Compound; System; Functional; Remark; Diameter of the largest gap after removing the most weakly bound molecule [angstrom]; Fraction of the surface shadowed by the molecules' van der Waals spheres; Largest opening diameter [angstrom]; Mean top-atom height of the adsorbed molecules above the surface [angstrom]
amorphous SiO₂ with 4.1 OH/nm²; full inhibitor layer of methanesulfonic acid (bound by MeSO3H + OH* → CH3SO3* + H2O), lateral cell area 1.45 nm², 3.4 molecules per square nanometre; r²SCAN+rVV10; "one patch of a glass that a learned potential made; the slab has a lower form"; 4.1; 0.73; 3.4; 2.5